DFT results

When Li2Mg(CO3)2 (space group P-1) is calculated with HSE, the calculated E_g (direct) is 7.67 eV, the volumetric mass density is 2.53 g cm⁻³ and the signed distance to the hull of all other phases (positive above) is 15 meV per atom. We ran HSE06+D3 on CuInGeSe4 (space group I-4) and found that its calculated E_g (direct) is 1.79 eV, its volumetric mass density is 5.71 g cm⁻³ and its signed distance to the hull of all other phases (positive above) is -15 meV per atom. We ran HSE on Cs2HgPb (space group Cmcm) and found that its calculated E_g (direct) is 0.70 eV. When Fe2(AsO4)(PO4) (space group P1) is calculated with r2SCAN+U, the calculated E_g (direct) is 3.33 eV.